| crystal | symmetry | system | method | remark | surface energy [J/m²] |
|---|---|---|---|---|---|
| Sc₂CSe | R3m, rhombohedral | (11-20) surface, 5.6 Å slab | PET-OMat-S (machine-learned potential) | - | 0.69 |
| La2NBi | P4/nmm | (100) surface, 7.2 Å film | PET-OMat-S (machine-learned potential) | - | 0.74 |
| Al₂Ca₄N | I4₁/amd, tetragonal | (110) surface, 5.1 Å slab | LDA | doubtful: it includes the strain energy of another functional's geometry | 0.99 |
| HfGe | Fm-3m | (001) surface, 5.4 Å film | WC | doubtful: it includes the strain energy of another functional's geometry | 1.12 |
| Na4SnSe4 | P-421c | (101) surface, 10.8 Å film | PBEsol+D3(BJ) | doubtful: it includes the strain energy of another functional's geometry | 0.47 |
| TiNi2Si6 | P-3m1 | (10-10) surface, 12.8 Å film | HSEsol | doubtful: it includes the strain energy of another functional's geometry | 1.68 |
| Zn₄Pt₅W | P4/mmm, tetragonal | (110) surface, 7.9 Å slab | r²SCAN | - | 2.03 |
| In₇Mg₂ | P-31m, trigonal | (0001) surface, 21.9 Å slab | HISS | doubtful: it includes the strain energy of another functional's geometry | 0.58 |